DFT results

With DFT (r2SCAN), we obtain for CoSi2 in Fm-3m, #225 (fluorite-type structure, in shear on (110) along [1-10], other stresses relaxed) (remark: past the first instability in r2SCAN) an E_strain at shear strain γ = 42% of 378.1 meV/atom, an E_strain at shear strain γ = 45.5% of 449.7 meV/atom, an E_strain at shear strain γ = 49% of 527.8 meV/atom, an E_strain at shear strain γ = 50.5% of 561.2 meV/atom, an E_strain at shear strain γ = 52.5% of 604.8 meV/atom and an E_strain at shear strain γ = 56% of 682.9 meV/atom. With r2SCAN+rVV10//rev-vdW-DF2, we obtain for CH3NCCH(ads) → CH2NCCH(ads) + H(ads) on Al/Cu-terminated θ-CuAl2(101) (remark: the same calculation in rev-vdW-DF2 missed its lab check) a forward barrier E_a,fwd, referenced to the adsorbed reactant of 1.31 eV. Calculations on the Pt_n cluster (n = 4) adsorbed on a 1T-phase PtSe2 monolayer (lowest form found, unreacted with the surface) with rev-vdW-DF2 (remark: the same calculation in r2SCAN+rVV10 missed its lab check; rests on an intact structure that is metastable against reacting with the surface; the program warned about an electronic state) yield a per-atom atomisation energy of the adsorbed cluster into gas-phase atoms, leaving the clean slab of 4.02 eV. Calculations on a vacancy of O next to interstitial H in HfZrO4 in Pc (on the O site with 2 Hf + 2 Zr neighbours at a mean 2.19 Å, net spin 1 μB at charge 0 and 0 μB at charge -1, in a metastable form at charge 0) with DD-r2SCAN (remark: one charge is never the lowest (negative U); one vibration describes it poorly; such values missed their lab check) yield a Huang–Rhys factor for lattice relaxation after the charge-state change -1 → 0, evaluated in charge state 0 of 27, a ħω_eff, charge state q = 0, along the 0/-1 configuration coordinate of 34 meV, a Huang–Rhys factor for lattice relaxation after the charge-state change 0 → -1, evaluated in charge state -1 of 23 and a ħω_eff, charge state q = -1, along the 0/-1 configuration coordinate of 35 meV.